DFT results

Formula & Symmetry & Method & Remark & Result \\
\hline
Bi$_{3}$O$_{4}$I & #123 & GGA-PBEsol & doubtful & m$_{h}$* (harmonic average over directions) 2.761 mₑ \\
Sr$_{2}$Fe$_{2}$OS$_{2}$Cl$_{2}$ & #139 & HSE & doubtful & calculated band gap 1.83 eV \\